* LiH3SO [C2/m]: HSE06+D3 highest Γ-point phonon frequency of the simulation cell 3880 cm-1
* Ag1 Al1 Cu1 Pt1 [No. 47]: EAM (force field) highest Γ-point phonon frequency of the simulation cell 307.1 cm-1
* Al2 Ni1 S4 [No. 12], at the lattice parameters of NiGa2S4: r2SCAN+rVV10 highest Γ-point phonon frequency of the simulation cell 584.7 cm-1, maximum local spin moment 1.437 Bohr magnetons
* NiPt3Al [Cm]: PET-OMat-S (machine-learned potential) highest Γ-point phonon frequency of the simulation cell 297.5 cm-1, Ni4Al–Pt4Al mixing energy (I4/m endmembers as reference) -54.46 meV per atom
* Al1 Cu2 Sr1 [No. 12]: MACE-MPA-0 (machine-learned potential) highest Γ-point phonon frequency of the simulation cell 305.5 cm-1
* CoNi3F4Br4 [Cm]: r2SCAN+rVV10 (remark: not the ground state) highest Γ-point phonon frequency of the simulation cell 389.3 cm-1, maximum local spin moment 2.605 Bohr magnetons, CoFBr–NiFBr mixing energy (P21/m endmembers as reference) 2.301 meV per atom
* Bi1 Rh2 Sb1 Zr2 [No. 115]: GGA-PBEsol highest Γ-point phonon frequency of the simulation cell 218.8 cm-1, ZrRhSb–ZrRhBi mixing energy (F-43m endmembers as reference) 2.078 meV per atom
* elpasolite Na2LiAlH6: r2SCAN+D3(BJ)-ATM highest Γ-point phonon frequency of the simulation cell 1729 cm-1
* Cu1 Ta2 W2 [No. 139]: MACE-MPA-0 (machine-learned potential) highest Γ-point phonon frequency of the simulation cell 168.8 cm-1
* As1 O8 Sr3 V1 [No. 160]: r2SCAN+D3(BJ)-ATM highest Γ-point phonon frequency of the simulation cell 902.4 cm-1
* Mg1 O3 Pd2 [No. 12], at the lattice parameters of MgNi2O3: PET-OMat-S (machine-learned potential) highest Γ-point phonon frequency of the simulation cell 549.4 cm-1
* HgPbS2 [P-4m2]: LDA highest Γ-point phonon frequency of the simulation cell 288.1 cm-1
* ordered TaAs0.5P0.5 [No. 8]: r²SCAN highest Γ-point phonon frequency of the simulation cell 400.5 cm-1
* potassium lutetium sulfide (KLuS2) [No. 164]: HSE highest Γ-point phonon frequency of the simulation cell 283.1 cm-1
* Mg4 O3 Te1 [No. 186]: GGA-PBEsol highest Γ-point phonon frequency of the simulation cell 519.1 cm-1
* Ac2SeSBr2 [P-4m2]: r²SCAN highest Γ-point phonon frequency of the simulation cell 233.2 cm-1, AcSBr–AcSeBr mixing energy (P4/nmm endmembers as reference) 10.59 meV per atom
* L12 Pt3In [Pm-3m]: PET-OMAD-S (machine-learned potential) highest Γ-point phonon frequency of the simulation cell 190.1 cm-1
* magnesium telluride (MgTe) [No. 216]: SG4 highest Γ-point phonon frequency of the simulation cell 280.9 cm-1
* ordered TaAs1.5P0.5 [No. 1]: MACE-MPA-0 (machine-learned potential) highest Γ-point phonon frequency of the simulation cell 326.4 cm-1, TaP2–TaAs2 mixing energy (C2/m endmembers as reference) 6.564 meV per atom
* Au1 Pt1 Zr4 [No. 123]: EAM (force field) (remark: doubtful: it relaxed to a cell whose proportions differ from the given one's by over 8%) highest Γ-point phonon frequency of the simulation cell 181.6 cm-1
* Mg1 Rh3 Sr2 [No. 166]: HSE highest Γ-point phonon frequency of the simulation cell 298.2 cm-1
* Pb1 S3 Se1 Sn3 [No. 38]: SOGGA11 highest Γ-point phonon frequency of the simulation cell 225.6 cm-1
* La1 O10 Pd4 Y3 [No. 6]: r²SCAN highest Γ-point phonon frequency of the simulation cell 611.5 cm-1, La2Pd2O5–Y2Pd2O5 mixing energy (P42/m endmembers as reference) 6.393 meV per atom
* AlSe2 [C2/m]: rVV10 highest Γ-point phonon frequency of the simulation cell 362.2 cm-1
* ordered Sn0.25Si0.25Ge0.5 [No. 31]: GGA-PBEsol highest Γ-point phonon frequency of the simulation cell 379.3 cm-1, SnGe3–SnSi3 mixing energy (Pmn21 endmembers as reference) 6.152 meV per atom
* Bi2 Cs2 K2 Zn1 [No. 166]: SevenNet-0 (machine-learned potential) highest Γ-point phonon frequency of the simulation cell 214.7 cm-1
* cubic caesium silver indium chloride: r2SCAN+D3(BJ) highest Γ-point phonon frequency of the simulation cell 290.6 cm-1
* V3Ti [Cmmm]: PET-OMat-S (machine-learned potential) highest Γ-point phonon frequency of the simulation cell 233.7 cm-1
* Al2 Cu2 S1 Se3 [No. 5]: HSE highest Γ-point phonon frequency of the simulation cell 414.1 cm-1, CuAlSe2–CuAlS2 mixing energy (I-42d endmembers as reference) 4.730 meV per atom
* nickelous oxide (NiO) [No. 166], under uniaxial strain of -1% in the [1-100] direction: PET-OMat-S (machine-learned potential) highest Γ-point phonon frequency of the simulation cell 527.2 cm-1, strain energy 0.681 meV per atom, stress along the uniaxial loading direction (positive for tension) -2.270 GPa
* MoWO6 [Pma2]: HSE highest Γ-point phonon frequency of the simulation cell 1068 cm-1
* Ag1 Cu1 O6 V2 [No. 146]: LDA highest Γ-point phonon frequency of the simulation cell 750.4 cm-1, CuVO3–AgVO3 mixing energy (R-3 endmembers as reference) 25.30 meV per atom